DFT results

TlCuSe (P4/nmm), 2D form, 1 monolayer / rev-vdW-DF2 / cleaving energy 0.38 J/m²
AuAlClBr₃ (P1), 2D form, 2-layer / DFT (LDA) / cleaving energy 0.24 J/m²
HfNbSn₂S₈ (Pm), 2D form, 2-layer / r²SCAN+D3(BJ) / cleaving energy 0.35 J/m²
Sc₂STe₂ (Cm), 2D form, 1 monolayer / PET-OMat-S+D3(BJ) (machine-learned potential) / cleaving energy 0.42 J/m²
ordered HfS₁.₅Te₀.₅ (Pm), 2D form, 1 monolayer / rev-vdW-DF2 / cleaving energy 0.30 J/m²
Hf₅SSe₈Te (Cm), 2D form, 1 monolayer / r²SCAN+D3(BJ) / cleaving energy 0.32 J/m²
Hf2SnSe6 (P-31m), sheet, 2 layers / HSE06+D3 / cleaving energy 0.24 J/m²
GaGeSe (R-3m), 2D form, 2-layer / DFT (LDA) / cleaving energy 0.16 J/m²
Pt₃TiTeSe₇ (Cm), 2D form, 2-layer / r²SCAN+D3(BJ) / cleaving energy 0.41 J/m²
YHSe₂ (P2₁/m), 2D form, 1 monolayer / r²SCAN+D3(BJ) / cleaving energy 0.27 J/m²
CoTeBr (Pmmn), 2D form, 1 monolayer / rVV10 / cleaving energy 0.40 J/m²
Sn₃S₄Se₂ (C2/m), 2D form, 2-layer / r²SCAN+D3(BJ) / cleaving energy 0.29 J/m²
ordered PtS₁.₅Se₀.₅ (P2/m), 2D form, 1 monolayer / r²SCAN+D3(BJ) / cleaving energy 0.42 J/m²
Na₂UI₆ (R-3), 2D form, 2-layer / LDA+U (remark: doubtful: the reference from which the result counts may be unsound) / cleaving energy -0.20 J/m²
beta-diarsenic tritelluride, 2D form, 1 monolayer / rVV10 / cleaving energy 0.49 J/m²
BiIn₂SbTe₆ (Pm), 2D form, 2-layer / rVV10 / cleaving energy 0.44 J/m²